[DFT (r2SCAN)] Sn2Si4C5Ge (Pmm2), at 15 GPa: a-axis lattice constant = 3.220 Å, lattice constant b = 10.05 Å, lattice parameter c = 4.603 Å, calculated density = 5.378 g/cc, avg. NN distance rNN = 1.946 Å, minimum first-shell coordination distance d_min of Ge = 2.216 Å
[DFT (r2SCAN)] V4AgAuS8 (Cm), at 4.5 GPa: a-axis lattice constant = 6.279 Å, lattice constant b = 14.81 Å, lattice parameter c = 6.265 Å, calculated density = 5.036 g/cc, avg. NN distance rNN = 2.295 Å, minimum first-shell coordination distance d_min of Ag = 2.289 Å
[DFT (r2SCAN)] Nb3Al2 (P4/mbm), at 10 GPa: a-axis lattice constant = 6.876 Å, lattice parameter c = 3.422 Å, calculated density = 6.830 g/cc, avg. NN distance rNN = 2.555 Å
[DFT (PBEsol)] La2DyAg (I4/mmm): a-axis lattice constant = 5.217 Å, lattice parameter c = 17.11 Å, calculated density = 7.816 g/cc, avg. NN distance rNN = 3.240 Å